Calculated properties

- Fe6GaSn (P4/mmm), at 15 GPa: r2SCAN meta-GGA D(E) averaged from about 0.2 eV below to about 0.2 eV above EF 0.397 states/eV per atom, spin polarisation in the vicinity of the Fermi level -16.84 %, largest on-site spin moment 2.468 μ_B